Calculations on NbRh5 [Cmmm] with hybrid DFT (HSE06) yield a calculated band gap of 0.0 eV.
Calculations on CaSiO3 [Cmcm] with hybrid DFT (HSE06) yield a calculated band gap of 5.5 eV.
With hybrid DFT (HSE06), we obtain for a (1 0 0) slab of RbICl [#2] (4.6 Å film) a calculated band gap of 3.0 eV.
With DFT (PBEsol), we obtain for Ir8Ru [#139] a calculated band gap of 0.0 eV.